Computed values

formula & symmetry & functional & e-ph resistivity at 300 K (I ∥ ab) [μΩ-cm] & c-axis resistivity due to electron-phonon scattering at 300 K [μΩ-cm] & total EPC strength λ & electron mean free path at 300 K [nm] \\
\hline
rhombohedral AuNiIrBa & R3m, No. 160 & DFT (r2SCAN) & 15.23 & 74.48 & 0.530 & 17.55 \\
tetragonal AlCuPt2 & P4/mmm, No. 123 & DFT (PBEsol) & 12.48 & 9.829 & 0.162 & 19.54 \\